Calculated properties

At the GGA-PBEsol level, Ag5 In3 O4 (space group C2/m) (at 3 gigapascals) shows a volume of 17.6 Å³ per atom.
At the MS2 level, La1 N1 O2 Ti1 (space group Pmma) shows a hole mass (harmonic mean over directions) of 0.491 m_e.
At the vdW-DF-cx level, Pd4Au3Ag2In3 (space group P-3m1) (at 6 GPa) shows a density of states within about 0.4 eV of the Fermi level of 0.323 states/eV per atom.
At the LDA level, Cu2 Mg1 Se4 Si1 (space group Pmn2_1) (-3% axial strain in the [100] direction) shows a calculated band gap of 0.69 eV.
At the MEAM (force field) level, hcp Mg (space group P63/mmc) (-1.5% biaxial strain in the (10-10) plane) shows an energy relative to the unstrained cell of 2.355 meV/atom and a mean in-plane stress, positive in tension of -1.110 GPa.
At the MACE-MPA-0 (machine-learned potential) level, ordered In0.6Al0.4P (space group R3m) shows a bulk modulus of 80 GPa.
According to WC, cubic SrF2 (space group Fm-3m) has a lowest optical phonon at the zone centre (negative if imaginary) of 213.5 cm⁻¹.
At the GGA-PBE level, Ge2 Li2 Mg1 Sn1 (space group R3m) shows a density of states within about 0.2 eV of the Fermi level of 0.158 states/eV per atom.
According to GFN1-xTB (tight binding), ordered Sn0.125Si0.375Ge0.5 (space group Amm2) ((001)-plane biaxial strain: -3%, cell clamped out of plane) has an energy relative to the unstrained cell of 24.03 meV/atom and a mean in-plane stress, positive in tension of -5.727 GPa.
At the GGA-PBE level, ordered Sn1.5Ge0.5SiN4 (space group Pm) (biaxial ε∥ = +0.75%, (001) plane) shows a volume of 14.1 Å³ per atom.
According to PBEsol+D3(BJ), C2 Se2 Zn1 (space group Pc) (lattice fixed to that of CdC2Se2) (remark: doubtful) has a density of states within about 0.2 eV of the Fermi level of 0.025 states/eV per atom.
At the LDA level, a nanosheet of aluminum monoselenide (+0.75% uniaxial strain along the shortest lattice vector) shows an ionization potential of 5.16 eV.